Calculated properties

Crystal; Method; Remark; Static dielectric constant
non-crystalline tantalum hafnium oxide (Hf/(Ta+Hf) = 0.14); r2SCAN; a learned potential made the glass; 18.1